Computed values

single gas-phase pair of neutral V and Fe atoms, ΔE = E_pair − ΣE_atom, lowest electronic state identified by scalar-relativistic MP2 (remark: not checked against measurements; far from CCSD(T), as second order isn't enough) → interaction energy (1 Å apart) 42.61 eV, interaction energy (1.1 Å apart) 17.94 eV, interaction energy (1.2 Å apart) 3.119 eV
single gas-phase pair of neutral Cu and In atoms, ΔE = E_pair − ΣE_atom, lowest electronic state identified by scalar-relativistic LDA (remark: not checked against measurements) → interaction energy (1.3 Å apart) 38.11 eV, interaction energy (1.4 Å apart) 23.51 eV, interaction energy (1.5 Å apart) 13.95 eV, interaction energy (1.6 Å apart) 7.766 eV, interaction energy (1.8 Å apart) 1.158 eV, interaction energy (2 Å apart) -1.588 eV
single gas-phase pair of neutral Mo and Sn atoms, ΔE = E_pair − ΣE_atom, lowest electronic state identified by scalar-relativistic MP2 (remark: not checked against measurements) → interaction energy (0.4 Å apart) 5702.5 eV, interaction energy (0.45 Å apart) 4079.4 eV, interaction energy (0.5 Å apart) 3024.9 eV, interaction energy (0.6 Å apart) 1739.3 eV, interaction energy (0.7 Å apart) 1012.5 eV, interaction energy (0.8 Å apart) 596.2 eV
single gas-phase pair of neutral V and Zn atoms, ΔE = E_pair − ΣE_atom, lowest electronic state identified by scalar-relativistic LDA (remark: not checked against measurements) → interaction energy (1.2 Å apart) 33.88 eV, interaction energy (1.3 Å apart) 21.79 eV, interaction energy (1.4 Å apart) 14.10 eV, interaction energy (1.5 Å apart) 9.097 eV, interaction energy (1.6 Å apart) 5.773 eV, interaction energy (1.8 Å apart) 2.010 eV